- Pd in place of one Ti atom 0.2 Å below the TiN(100) surface: rev-vdW-DF2 (remark: this method missed its lab check on pure metals) substitution energy (Pd taken from solid Pd, Ti returned to solid Ti) 4.78 eV, segregation energy (from the like site 4.2 Å deep, negative if this site is favored) -1.52 eV
- gallium zinc oxide (amorphous, 2 Ga per 1 Zn), Zn atom (bonded to 4 O; 3.93 Å from the defect) at interstitial H (charge -1; as a hydroxyl; nearest metals Zn at 2.3 Å, Ga at 2.4 Å, Ga at 2.5 Å, Ga at 2.7 Å and Ga at 2.8 Å): r2SCAN meta-GGA (remark: not checked against measurements; a learned potential made the glass; metals trap two of the electrons; includes a lasting rearrangement of the glass; without the cell's charged background, about 0.2 eV higher per unit of positive charge; with the core hole its sign may differ) initial-state Zn 1s binding-energy shift (relative to its element's mean in the defect-free film) 0.48 eV, initial-state Zn 1s binding-energy shift (relative to the same atom without the defect) -0.11 eV